We ran v2-sregTM on Sc2SiTe in R-3m (under biaxial strain of +1% in the (10-10) plane) and found that its calculated bandgap is 0.0 eV.